{"compound": "PuIr₂Si₂", "space_group": "P4/nmm", "method": "PBEsol", "remark": "not the ground state", "net magnetic moment μ [Bohr magnetons per atom]": 1.00}
{"compound": "CoAl₃", "space_group": "P-3m1", "method": "BLYP", "net magnetic moment μ [Bohr magnetons per atom]": 0.12}
{"compound": "FeCu₂Al₄(0001) surface", "space_group": "R-3m", "system": "19.7 Å film", "method": "WC", "net magnetic moment μ [Bohr magnetons per atom]": 0.08}
{"compound": "B19 TiAu(100) surface", "system": "13.8 Å film", "method": "AM05", "net magnetic moment μ [Bohr magnetons per atom]": 0.42}
{"compound": "KReF₆", "space_group": "R-3m", "method": "PBEsol", "net magnetic moment μ [Bohr magnetons per atom]": 0.25}
{"compound": "K2VBr6", "space_group": "Fm-3m", "system": "(111) surface, 17.6 Å film", "method": "PBEsol", "net magnetic moment μ [Bohr magnetons per atom]": 0.11}
{"compound": "double perovskite Ca₂CoTeO₆(010) surface", "system": "11.2 Å film", "method": "WC", "net magnetic moment μ [Bohr magnetons per atom]": 0.40}
{"compound": "MgMnCu₂S₄(100) surface", "space_group": "I-42m", "system": "5.3 Å film", "method": "HSE06", "net magnetic moment μ [Bohr magnetons per atom]": 0.38}
{"compound": "Rh₃Ni₄", "space_group": "I4/mmm", "method": "r2SCAN", "net magnetic moment μ [Bohr magnetons per atom]": 0.87}
{"compound": "CoRh2Te4", "system": "(001) film, about 12 Å thick (on the ordered crystal's own axes)", "method": "HISS", "net magnetic moment μ [Bohr magnetons per atom]": 0.21}
{"compound": "Ir2CoZn", "space_group": "I-4m2", "system": "(100) surface, 3.7 Å film", "method": "HSE06", "net magnetic moment μ [Bohr magnetons per atom]": 0.30}
{"compound": "KRuO3", "space_group": "P21/c", "system": "(010) surface, 8.2 Å film", "method": "N12-SX", "remark": "doubtful: the cells may be in different spin or electronic states, so their differences needn't come from the stated change", "net magnetic moment μ [Bohr magnetons per atom]": 0.07}